According to r2SCAN hyperfine tensor, the negatively charged NV center with a back tin atom in cubic SiC strained by (+0.5%, +0.5%, 0%) has a dipolar part b of the ¹³C hyperfine tensor at C1 of 24.4 MHz.